Calculated properties

Calculations on a 2D form of β-GaS (3 layers) with LDA (remark: doubtful) yield an electron effective mass m* of 0.19 m₀.
Calculations on Sb4SeS3I4 (Pm) with PBE+D3(BJ) yield an electron effective mass m* of 0.41 m₀.
Calculations on YCoO3 (R-3c) with PBE (remark: doubtful: the gap is so narrow that the bands may be inverted) yield an electron effective mass m* of 4.75 m₀.
With optB88-vdW, we obtain for In4GaAlP6 (Pm) an electron effective mass m* of 0.08 m₀.
Calculations on Bi4Se4I3Br (Pm) with r2SCAN yield an electron effective mass m* of 0.36 m₀.
Calculations on Sn4Se5S3 (P1) with LDA yield an electron effective mass m* of 0.17 m₀.
Calculations on Na3AgLi4Se4 (P-43m) with PBE yield an electron effective mass m* of 0.22 m₀.
With SCAN, we obtain for Ge2N2O (Cmc21) an electron effective mass m* of 0.31 m₀.
Calculations on Cs2Y2Hg2SeS5 (Amm2) with r2SCAN yield an electron effective mass m* of 0.34 m₀.
With PBE+D3(BJ), we obtain for a 2D form of BiSbTe3 (R3m) (1 layer) an electron effective mass m* of 0.10 m₀.
With mBJ, we obtain for SnGeSi2O8 (Pm) an electron effective mass m* of 0.39 m₀.
With PBEsol+D3, we obtain for HgZn5Te6 (Cm) an electron effective mass m* of 0.07 m₀.
With PBE+D3, we obtain for InAl2GaAsPSb2 (Cm) an electron effective mass m* of 0.06 m₀.
Calculations on a 2D form of In3Al2GaSe4Te2 with r2SCAN yield an electron effective mass m* of 0.23 m₀.
With rev-vdW-DF2, we obtain for WMoTe4 (Pmma) (remark: doubtful) an electron effective mass m* of 0.47 m₀.
Calculations on Lu2O3 (R-3c) with rVV10 yield an electron effective mass m* of 0.38 m₀.
Calculations on Mg2Zn3CdO6 (Cm) with PBEsol yield an electron effective mass m* of 0.21 m₀.
With PBE, we obtain for Ga3Al2AsSb4 (Imm2) an electron effective mass m* of 0.04 m₀.
With PBE+D3(BJ), we obtain for HgSbS3 (P-1) an electron effective mass m* of 0.22 m₀.
With optB88-vdW, we obtain for β-V2O5 (P21/m) (remark: doubtful) an electron effective mass m* of 1.04 m₀.
Calculations on Y2Bi3SbO8Br2 (I4mm) with PBEsol yield an electron effective mass m* of 0.24 m₀.
When GaSe (phase not stated) is measured, the electron mass is 0.3 m_e (along c, direct-gap conduction band minimum). Calculations on GaSe (P-6m2) with PBE+D3(BJ) yield an electron effective mass m* of 0.11 m₀.
With PBE+D3(BJ), we obtain for a sheet of AuBr (P42/ncm) (1 layer) an electron effective mass m* of 1.61 m₀.
Calculations on MgZn2CdO4 (Pm) with WC yield an electron effective mass m* of 0.16 m₀.